Computed values

1. AuRuC2O6 (R-3): MACE-MPA-0 (machine-learned potential) (remark: doubtful: it relaxed to a cell whose proportions differ from the given one's by over 8%; without LO-TO splitting) top optical phonon 1174 cm-1
2. titanium manganese germanide (TiMnGe) (Ima2): DFT-PBE volume 14 Å³/atom